{"compound": "theta-Al2O3", "system": "neutral Li interstitial (Li_i), 30 atoms per supercell", "method": "PBE", "largest displacement of a host atom [Å]": 0.245}
{"compound": "fcc Zr", "system": "neutral Zr self-interstitial (Zr_i), 27 atoms per supercell", "method": "PBEsol", "largest displacement of a host atom [Å]": 0.336}